Simulation summary

RPBE on rescaled r2SCAN geometries predicts that a self-supporting film (orientation (101), thickness 1.66 nm) of orthorhombic IrSi (iridium monosilicide) (Pnma) (atomic layers: 24, termination: Ir on Si (both surfaces), as-cut outer layer spacing: 0.21 Å) (remark: not checked against measurements) has an E − E<sub>bulk</sub> per atom at 0 K of 0.215 eV/atom and an excess energy per unit nominal surface area at 0 K of 1.98 J m⁻².
r2SCAN meta-GGA gives a self-supporting film (orientation (100), thickness 3.15 nm) of cubic PtAl<sub>2</sub> (platinum dialuminide) (Fm-3m) (21-atomic-layer slab with two Al-terminated surfaces) (remark: not checked against measurements) an energy per atom relative to the bulk crystal at 0 K (excess atoms referenced to Al metal) of 0.095 eV/atom and an excess energy per unit nominal surface area at 0 K with metallic aluminum as the reference for surplus atoms of 1.40 J m⁻².
RPBE on rescaled r2SCAN geometries predicts that a free-standing 0.45 nm diameter [100] nanowire of TiSi2 (Cmcm) (4 atoms per repeat, as TiSi3) (remark: not checked against measurements; partly reconstructed from the ideal cut) has an energy per atom relative to the bulk crystal at 0 K (excess atoms referenced to diamond-structure Si) of 1.457 eV/atom and an E<sub>excess</sub>/A<sub>nominal</sub> at 0 K (surplus atoms vs. diamond Si) of 1.83 J m⁻².
PBEsol on rescaled r2SCAN geometries gives a self-supporting film (orientation (112), thickness 1.17 nm) of tetragonal Al-Hf compound Al<sub>3</sub>Hf (I4/mmm) (D0₂₂ structure, 5 atomic layers) (remark: not checked against measurements) an E − E<sub>bulk</sub> per atom at 0 K of 0.307 eV/atom and an excess energy per unit nominal surface area at 0 K of 1.70 J m⁻².
r2SCAN meta-GGA gives an unsupported Ø 0.64 nm nanowire with [2-1-10] axial orientation, made of hexagonal Re (rhenium) (P6<sub>3</sub>/mmc) (6 atoms per period) (remark: not checked against measurements) an E − E<sub>bulk</sub> per atom at 0 K of 2.033 eV/atom and an excess energy per unit nominal surface area at 0 K of 3.54 J m⁻².
r2SCAN meta-GGA predicts that an unsupported Ø 1.06 nm nanowire with [2-1-10] axial orientation, made of trigonal Cu-Al compound Cu<sub>2</sub>Al<sub>3</sub> (P-3m1) (modeled as a periodic Al<sub>15</sub>Cu<sub>10</sub> cell of 25 atoms) (remark: not checked against measurements; magnetic here, unlike the bulk, perhaps spuriously; not relaxed again in its lowest spin state) has an E − E<sub>bulk</sub> per atom at 0 K of 0.557 eV/atom and an excess energy per unit nominal surface area at 0 K of 1.63 J m⁻².
RPBE on rescaled r2SCAN geometries predicts that a self-supporting film (orientation (110), thickness 2.2 nm) of tetragonal Os-Al compound Os<sub>2</sub>Al<sub>3</sub> (I4/mmm) (number of atomic layers N = 10) (remark: not checked against measurements) has an E − E<sub>bulk</sub> per atom at 0 K of 0.157 eV/atom and an excess energy per unit nominal surface area at 0 K of 1.98 J m⁻².
PBEsol on rescaled r2SCAN geometries gives a free-standing 0.57 nm diameter [100] nanowire of W2N (I41/amd) (9 atoms per repeat, as W6N3) (remark: not checked against measurements; partly reconstructed from the ideal cut) an E − E<sub>bulk</sub> per atom at 0 K of 1.414 eV/atom and an excess energy per unit nominal surface area at 0 K of 2.68 J m⁻².